Relaxed structures from a DFT study of Te on Sb's site at the Sb core of the 30° Shockley partial in AlSb (F-43m)

They can include metastable forms and reference structures, such as a clean host or a free molecule. Learned potentials proposed many of the starting structures, and made any amorphous part.

The defect in the dipole's cell (Al288Sb287Te, charge +1), relaxed in r2SCAN:
576
Lattice="23.3494 -21.4254 1.0394 22.1577 21.4254 -0.9375 0 0 17.4789" pbc="T T T"
Sb 13.612 10.242 -0.407
Al 16.152 11.123 -0.269
Al 31.303 11.168 -0.328
Sb 18.724 6.677 -0.219
Sb 26.315 6.676 -0.182
Al 21.254 7.56 -0.181
Al 28.83 7.568 -0.237
Sb 21.232 10.239 -0.197
Sb 28.799 10.243 -0.243
Al 23.758 11.127 -0.191
Sb 16.182 13.807 -0.238
Sb 23.77 13.806 -0.152
Al 18.719 14.691 -0.162
Al 26.293 14.701 -0.186
Al 26.389 4.002 -0.12
Sb 18.789 17.37 -0.064
Sb 26.341 17.38 -0.104
Al 16.442 0.446 0.042
Al 24.016 0.437 0.037
Al 21.325 18.276 -0.039
Sb 13.932 -0.477 0.084
Al 14.112 -3.145 0.28
Al 29.274 -3.121 0.252
Sb 34.466 -3.916 0.414
Al 11.643 -6.695 0.507
Al 34.447 -6.622 0.52
Sb 11.607 -4.011 0.489
Sb 9.135 -7.595 0.642
Al 6.706 -3.147 0.754
Al 37.023 -3.075 0.909
Sb 6.931 -0.464 0.852
Al 4.417 0.457 1.006
Sb 44.865 -0.468 1.188
Al 42.376 0.448 1.251
Sb 4.635 3.129 1.304
Sb 37.197 -0.416 1.382
Al 7.203 3.993 1.365
Sb 7.25 6.678 1.477
Al 37.58 4.078 1.624
Sb 37.625 6.738 1.674
Al 9.799 7.54 1.683
Sb 12.403 3.057 1.818
Sb 35.074 3.252 1.816
Al 32.589 7.632 1.808
Sb 32.569 10.294 1.833
Al 12.345 11.164 1.754
Al 14.949 3.977 1.948
Sb 14.9 6.662 1.862
Sb 30.097 6.685 1.94
Sb 17.427 10.237 1.928
Al 30.162 4.008 2.006
Sb 22.527 6.674 2.01
Al 17.437 7.555 1.953
Al 25.049 7.561 2.003
Sb 25.019 10.237 1.991
Al 19.961 11.124 1.985
Al 27.538 11.127 1.951
Sb 19.984 13.806 2.024
Sb 27.533 13.801 1.989
Al 22.514 14.699 2.041
Sb 32.746 -0.459 2.117
Sb 20.075 3.114 2.06
Sb 27.656 3.11 2.069
Al 22.597 3.999 2.076
Sb 22.579 17.379 2.134
Al 25.108 18.29 2.105
Sb 25.306 -0.457 2.221
Sb 17.716 -0.45 2.244
Al 20.225 0.443 2.215
Al 27.817 0.436 2.182
Al 12.732 0.434 2.284
Sb 20.395 -18.298 2.398
Al 22.915 -17.389 2.357
Sb 22.994 -14.714 2.445
Al 22.996 -6.689 2.449
Sb 22.933 -4.014 2.375
Al 17.865 -3.122 2.388
Al 25.455 -3.129 2.379
Al 17.976 -13.804 2.512
Al 25.521 -13.819 2.453
Sb 17.982 -11.134 2.542
Sb 25.551 -11.143 2.482
Al 28.084 -10.26 2.528
Al 20.499 -10.248 2.488
Sb 20.476 -7.575 2.47
Sb 28.077 -7.582 2.497
Al 15.417 -6.695 2.539
Sb 15.362 -4.023 2.474
Sb 30.568 -4.016 2.477
Al 33.093 -3.083 2.53
Al 30.611 -6.693 2.577
Al 35.055 0.714 2.628
Sb 33.169 -11.187 2.679
Al 12.928 -10.248 2.66
Sb 12.902 -7.576 2.681
Sb 35.716 -7.562 2.736
Al 10.398 -3.24 2.762
Al 7.888 -6.732 2.855
Sb 7.884 -4.065 2.933
Al 38.264 -6.709 2.976
Sb 38.324 -4.027 3.072
Al 8.059 0.474 3.117
Al 40.885 -3.152 3.167
Te 10.45 -0.62 3.151
Sb 3.142 -0.451 3.191
Al 0.63 0.454 3.276
Sb 41.142 -0.482 3.415
Al 38.645 0.392 3.527
Sb 8.481 3.1 3.567
Sb 38.804 3.091 3.758
Al 11.07 3.911 3.949
Sb 11.067 6.615 3.904
Al 36.363 7.638 3.864
Al 33.873 4.185 4.007
Sb 33.831 6.825 4
Al 13.604 7.544 4.023
Sb 13.611 10.242 3.964
Al 31.31 11.15 4.042
Al 28.833 7.573 4.129
Sb 28.799 10.245 4.127
Al 16.15 11.129 4.102
Sb 16.176 13.816 4.134
Sb 16.261 3.105 4.17
Sb 31.43 3.108 4.177
Al 18.788 4.001 4.226
Al 26.385 3.998 4.247
Sb 18.724 6.676 4.152
Sb 26.319 6.674 4.186
Al 21.253 7.56 4.188
Sb 21.232 10.237 4.172
Al 23.757 11.127 4.179
Sb 23.769 13.805 4.218
Al 18.716 14.695 4.21
Al 26.291 14.701 4.191
Al 31.529 0.41 4.326
Sb 23.872 3.108 4.271
Sb 18.783 17.376 4.316
Sb 26.336 17.379 4.275
Al 21.323 18.281 4.33
Sb 21.514 -0.451 4.405
Sb 29.029 -0.462 4.407
Al 16.47 0.44 4.435
Al 24.025 0.436 4.389
Sb 24.174 -18.292 4.529
Al 26.715 -17.393 4.536
Al 21.652 -3.124 4.544
Sb 13.976 -0.467 4.513
Al 19.144 -17.401 4.597
Sb 26.789 -14.715 4.632
Al 21.736 -13.823 4.636
Sb 24.267 -7.58 4.64
Al 19.203 -6.685 4.649
Sb 19.138 -4.012 4.577
Sb 26.738 -4.023 4.584
Al 29.263 -3.125 4.627
Sb 19.219 -14.723 4.679
Al 29.332 -13.835 4.696
Sb 21.758 -11.146 4.668
Sb 29.364 -11.149 4.721
Al 24.282 -10.256 4.664
Al 16.717 -10.244 4.731
Sb 16.689 -7.574 4.717
Al 26.795 -6.698 4.668
Al 14.103 -3.141 4.665
Sb 14.201 -11.124 4.827
Al 31.905 -10.261 4.841
Sb 31.919 -7.564 4.785
Sb 34.483 -3.914 4.778
Al 11.658 -6.728 4.909
Al 34.452 -6.622 4.887
Sb 9.142 -7.611 5.022
Sb 11.626 -4.069 4.953
Al 6.693 -3.131 5.16
Al 35.108 0.715 5.243
Al 37.061 -3.109 5.259
Sb 6.862 -0.453 5.312
Al 4.375 0.465 5.41
Sb 44.856 -0.46 5.55
Al 42.346 0.445 5.64
Sb 37.419 -0.483 5.732
Sb 4.622 3.136 5.682
Al 7.185 4.007 5.753
Sb 7.244 6.689 5.85
Al 37.603 4.081 5.949
Sb 37.631 6.74 6.02
Sb 35.114 3.231 6.138
Al 9.796 7.542 6.059
Al 12.344 11.164 6.125
Sb 12.401 3.028 6.187
Sb 14.898 6.655 6.232
Al 32.583 7.635 6.213
Sb 32.569 10.293 6.22
Al 14.932 3.967 6.317
Al 30.153 4.011 6.342
Sb 30.091 6.686 6.308
Al 17.433 7.552 6.321
Sb 17.425 10.234 6.295
Al 27.536 11.125 6.323
Sb 20.078 3.113 6.43
Sb 27.648 3.108 6.437
Al 22.6 3.998 6.446
Sb 22.528 6.673 6.379
Al 25.05 7.56 6.37
Sb 25.017 10.235 6.36
Al 19.959 11.119 6.353
Sb 19.982 13.8 6.391
Sb 27.534 13.798 6.363
Al 22.51 14.695 6.409
Sb 32.957 -0.398 6.475
Sb 22.571 17.374 6.502
Al 25.096 18.287 6.479
Sb 17.756 -0.455 6.62
Sb 25.279 -0.462 6.595
Al 20.256 0.443 6.582
Al 27.778 0.434 6.574
Al 22.915 -17.392 6.724
Sb 22.929 -4.016 6.739
Al 25.45 -3.133 6.747
Al 12.589 0.371 6.676
Sb 20.39 -18.3 6.77
Sb 22.994 -14.716 6.813
Al 25.524 -13.821 6.818
Sb 25.554 -11.142 6.85
Sb 20.474 -7.575 6.833
Al 22.994 -6.69 6.816
Sb 15.371 -4.029 6.849
Sb 30.593 -3.993 6.841
Al 17.874 -3.128 6.76
Al 17.981 -13.802 6.873
Sb 17.983 -11.134 6.903
Al 28.088 -10.256 6.895
Al 20.499 -10.248 6.853
Sb 28.086 -7.574 6.865
Al 15.426 -6.7 6.912
Al 30.622 -6.677 6.944
Al 33.124 -3.048 6.888
Al 12.939 -10.279 7.037
Sb 33.168 -11.186 7.051
Sb 12.927 -7.621 7.062
Sb 35.712 -7.561 7.108
Al 7.888 -6.726 7.224
Al 10.401 -3.118 7.184
Sb 7.91 -4.065 7.31
Al 38.258 -6.706 7.356
Sb 38.307 -4.022 7.467
Al 40.864 -3.139 7.543
Al 8.135 0.45 7.528
Sb 3.105 -0.455 7.573
Al 0.615 0.459 7.64
Sb 41.057 -0.459 7.814
Sb 10.484 -0.594 7.941
Sb 8.454 3.104 7.944
Al 38.548 0.473 7.971
Sb 38.782 3.149 8.138
Al 36.372 7.592 8.229
Al 11.045 3.899 8.294
Sb 11.066 6.607 8.274
Sb 13.61 10.238 8.333
Al 33.868 4.053 8.353
Sb 33.855 6.722 8.358
Al 13.599 7.54 8.39
Al 31.301 11.156 8.413
Sb 16.262 3.097 8.533
Sb 31.391 3.13 8.537
Sb 18.723 6.675 8.52
Al 28.829 7.561 8.501
Sb 21.228 10.236 8.542
Sb 28.796 10.234 8.497
Al 16.149 11.12 8.47
Al 23.754 11.125 8.548
Sb 16.179 13.805 8.5
Al 31.605 0.467 8.617
Sb 23.877 3.108 8.641
Al 18.786 3.999 8.594
Al 26.391 4 8.618
Sb 26.314 6.673 8.556
Al 21.252 7.559 8.557
Sb 23.763 13.803 8.588
Al 18.716 14.69 8.575
Al 26.284 14.7 8.558
Sb 26.327 17.378 8.647
Sb 29.096 -0.454 8.743
Sb 18.783 17.369 8.672
Al 21.317 18.277 8.695
Sb 21.528 -0.456 8.778
Al 16.505 0.432 8.803
Al 24.028 0.435 8.768
Sb 24.169 -18.289 8.9
Al 26.707 -17.385 8.91
Sb 19.15 -4.022 8.945
Al 21.66 -3.128 8.915
Sb 14.019 -0.477 8.856
Al 19.142 -17.393 8.969
Sb 19.215 -14.715 9.049
Sb 26.785 -14.709 9.003
Al 21.735 -13.82 9.004
Sb 21.757 -11.142 9.036
Al 24.282 -10.253 9.031
Sb 24.268 -7.576 9.008
Al 19.21 -6.695 9.02
Al 26.798 -6.694 9.035
Sb 26.743 -4.016 8.95
Al 14.115 -3.146 9.044
Al 29.273 -3.122 8.99
Al 29.328 -13.829 9.068
Sb 29.362 -11.145 9.092
Al 16.719 -10.263 9.099
Sb 16.698 -7.593 9.083
Sb 14.211 -11.174 9.192
Al 31.902 -10.258 9.211
Sb 31.915 -7.562 9.156
Sb 34.466 -3.914 9.153
Al 11.675 -6.779 9.279
Al 34.447 -6.62 9.259
Sb 11.652 -4.134 9.293
Sb 9.142 -7.613 9.388
Al 6.685 -3.13 9.514
Al 37.025 -3.073 9.646
Sb 6.794 -0.443 9.667
Al 4.321 0.471 9.795
Sb 44.859 -0.466 9.905
Al 42.372 0.45 9.978
Sb 37.202 -0.413 10.118
Sb 4.609 3.14 10.057
Al 7.176 4.016 10.118
Sb 7.238 6.696 10.226
Al 37.58 4.078 10.361
Sb 37.623 6.738 10.411
Al 9.793 7.543 10.422
Sb 12.392 3.019 10.543
Al 32.587 7.616 10.546
Al 12.344 11.166 10.492
Sb 35.074 3.252 10.554
Sb 14.894 6.648 10.598
Sb 32.571 10.273 10.569
Al 14.932 3.957 10.679
Al 30.161 4.001 10.746
Sb 22.527 6.672 10.749
Sb 30.094 6.676 10.678
Al 17.43 7.548 10.691
Al 25.047 7.556 10.741
Sb 17.422 10.231 10.667
Sb 25.012 10.229 10.73
Al 19.955 11.119 10.724
Al 27.531 11.113 10.689
Sb 27.52 13.783 10.728
Sb 20.083 3.113 10.795
Sb 27.653 3.105 10.809
Al 22.602 3.999 10.813
Sb 19.974 13.8 10.763
Al 22.501 14.693 10.779
Al 25.074 18.285 10.844
Sb 32.746 -0.458 10.857
Al 27.816 0.432 10.921
Sb 22.552 17.373 10.874
Sb 17.8 -0.463 10.977
Sb 25.304 -0.459 10.961
Al 12.663 0.371 11.014
Al 20.284 0.445 10.953
Sb 20.392 -18.297 11.136
Al 22.911 -17.386 11.093
Sb 22.934 -4.015 11.113
Al 17.894 -3.135 11.128
Al 25.456 -3.131 11.117
Sb 22.991 -14.711 11.182
Al 17.976 -13.806 11.249
Al 25.52 -13.817 11.188
Sb 25.548 -11.14 11.22
Al 20.499 -10.249 11.226
Sb 20.476 -7.576 11.208
Sb 28.076 -7.582 11.237
Al 22.997 -6.69 11.188
Sb 15.398 -4.051 11.207
Sb 30.567 -4.014 11.216
Sb 17.981 -11.137 11.279
Al 28.083 -10.26 11.267
Al 15.44 -6.721 11.278
Al 30.609 -6.692 11.317
Al 33.093 -3.082 11.27
Sb 33.167 -11.184 11.42
Al 12.952 -10.328 11.397
Sb 12.956 -7.683 11.412
Al 35.058 0.713 11.367
Sb 35.715 -7.561 11.475
Al 10.403 -3.31 11.52
Al 7.874 -6.757 11.59
Al 38.263 -6.708 11.714
Sb 7.873 -4.099 11.67
Sb 38.323 -4.026 11.811
Al 40.882 -3.15 11.905
Sb 3.043 -0.455 11.947
Al 7.986 0.471 11.896
Sb 10.371 -0.679 12.041
Al 0.56 0.462 12.023
Sb 41.146 -0.48 12.151
Al 38.648 0.393 12.265
Sb 8.459 3.1 12.309
Sb 38.801 3.093 12.499
Sb 11.065 6.609 12.639
Al 36.368 7.621 12.615
Al 11.06 3.903 12.658
Al 33.873 4.18 12.748
Sb 33.831 6.819 12.742
Sb 13.609 10.241 12.701
Al 13.602 7.543 12.754
Al 16.148 11.128 12.84
Al 31.307 11.124 12.778
Sb 16.272 3.104 12.896
Sb 31.429 3.105 12.919
Sb 18.727 6.677 12.888
Sb 26.315 6.668 12.926
Al 21.254 7.559 12.926
Al 28.83 7.561 12.868
Sb 21.228 10.235 12.91
Sb 28.794 10.231 12.864
Al 23.753 11.122 12.918
Sb 16.173 13.815 12.874
Al 26.277 14.69 12.923
Sb 23.872 3.106 13.011
Al 18.796 4.002 12.96
Al 26.385 3.994 12.988
Sb 23.758 13.799 12.955
Al 18.712 14.694 12.951
Sb 26.307 17.366 13.005
Sb 29.027 -0.463 13.149
Al 16.553 0.443 13.138
Al 24.034 0.434 13.138
Al 31.528 0.408 13.067
Sb 18.774 17.374 13.057
Al 21.31 18.28 13.074
Sb 14.093 -0.49 13.161
Sb 21.526 -0.453 13.162
Sb 24.155 -18.287 13.273
Al 19.141 -17.4 13.337
Al 26.695 -17.379 13.28
Sb 19.152 -4.018 13.324
Sb 26.736 -4.022 13.325
Al 21.663 -3.126 13.289
Sb 19.216 -14.721 13.42
Sb 26.779 -14.704 13.375
Al 21.734 -13.822 13.376
Al 29.325 -13.828 13.444
Sb 21.755 -11.145 13.409
Al 24.28 -10.256 13.404
Sb 24.265 -7.579 13.382
Al 19.212 -6.691 13.396
Al 26.794 -6.698 13.408
Al 14.141 -3.165 13.389
Al 29.262 -3.126 13.368
Sb 29.361 -11.143 13.465
Al 16.721 -10.254 13.475
Sb 16.7 -7.586 13.464
Sb 31.918 -7.562 13.525
Sb 34.483 -3.914 13.518
Sb 14.21 -11.148 13.588
Al 31.903 -10.259 13.581
Al 11.693 -6.867 13.614
Al 34.452 -6.621 13.626
Sb 11.711 -4.238 13.611
Sb 9.143 -7.641 13.747
Al 6.656 -3.144 13.868
Al 37.062 -3.108 13.999
Sb 6.704 -0.455 14.034
Al 35.11 0.713 13.983
Al 4.256 0.487 14.151
Sb 44.83 -0.461 14.31
Al 42.327 0.445 14.39
Sb 4.608 3.144 14.421
Sb 37.424 -0.483 14.471
Al 7.184 4.003 14.489
Sb 7.24 6.685 14.597
Al 37.603 4.079 14.697
Sb 37.632 6.738 14.776
Al 9.794 7.537 14.792
Sb 12.438 3.065 14.905
Sb 35.114 3.228 14.88
Al 12.343 11.163 14.863
Sb 10.415 -0.671 15.031
Al 14.965 3.995 15.043
Sb 14.909 6.675 14.965
Sb 30.09 6.685 15.05
Al 32.583 7.632 14.955
Sb 17.429 10.241 15.034
Sb 32.569 10.289 14.963
Al 30.152 4.009 15.084
Sb 22.527 6.672 15.119
Al 17.443 7.561 15.058
Al 25.048 7.557 15.11
Sb 25.015 10.232 15.099
Al 19.962 11.122 15.093
Al 27.534 11.117 15.058
Sb 19.982 13.801 15.131
Sb 27.526 13.789 15.092
Al 22.509 14.694 15.149
Sb 32.959 -0.399 15.215
Sb 20.078 3.114 15.168
Sb 27.648 3.108 15.179
Al 22.6 3.997 15.186
Sb 22.566 17.372 15.242
Al 25.089 18.282 15.214
Sb 25.278 -0.462 15.346
Al 12.806 0.428 15.285
Al 20.253 0.444 15.335
Al 27.778 0.434 15.319
Sb 17.751 -0.454 15.37
Sb 20.382 -18.3 15.513
Al 22.905 -17.388 15.469
Sb 22.93 -4.017 15.488
Al 17.885 -3.127 15.503
Al 25.451 -3.133 15.492
Sb 22.989 -14.712 15.556
Al 17.98 -13.803 15.618
Al 25.519 -13.817 15.563
Sb 25.552 -11.139 15.592
Al 28.086 -10.253 15.639
Al 20.499 -10.249 15.598
Sb 20.475 -7.576 15.582
Sb 28.086 -7.572 15.607
Al 22.995 -6.691 15.561
Sb 15.386 -4.037 15.586
Sb 30.592 -3.993 15.582
Al 33.124 -3.049 15.628
Sb 17.983 -11.134 15.652
Al 15.43 -6.709 15.654
Al 30.622 -6.677 15.685
Al 10.402 -3.263 15.712
Sb 33.167 -11.189 15.789
Al 12.942 -10.291 15.794
Sb 12.932 -7.633 15.823
Sb 35.712 -7.563 15.848
Al 7.882 -6.75 15.943
Sb 7.89 -4.087 16.007
Al 38.257 -6.707 16.096
Al 8.174 0.444 16.105
Sb 38.306 -4.023 16.209
Al 40.862 -3.14 16.288
Sb 3.078 -0.461 16.335
Al 0.596 0.461 16.4
Sb 41.053 -0.462 16.568
Al 38.546 0.47 16.718
Sb 8.502 3.075 16.66
Sb 38.782 3.145 16.883
Al 11.08 3.907 17.023
Sb 11.074 6.611 17.009
Al 36.369 7.604 16.982
Al 33.869 4.056 17.094
Sb 33.855 6.726 17.102
Al 13.609 7.545 17.127
Sb 16.259 3.111 17.271
Sb 31.393 3.132 17.278
Al 18.789 4.001 17.334
Al 31.607 0.469 17.357
Sb 23.875 3.109 17.383
Sb 21.511 -0.454 17.534
Sb 29.099 -0.453 17.485
Sb 24.167 -18.288 17.641
Al 19.14 -17.393 17.714
Al 26.705 -17.383 17.652
Sb 26.784 -14.708 17.746
Al 21.734 -13.82 17.749
Sb 19.143 -4.017 17.696
Sb 26.745 -4.015 17.693
Al 21.655 -3.126 17.66
Sb 19.215 -14.716 17.793
Al 29.327 -13.83 17.811
Sb 21.759 -11.143 17.779
Sb 29.362 -11.146 17.833
Al 16.715 -10.256 17.845
Al 24.283 -10.253 17.774
Sb 16.691 -7.585 17.835
Sb 24.27 -7.576 17.751
Al 19.205 -6.691 17.765
Al 26.799 -6.692 17.777
Al 31.903 -10.261 17.95
Sb 31.915 -7.565 17.896
Sb 14.205 -11.157 17.96
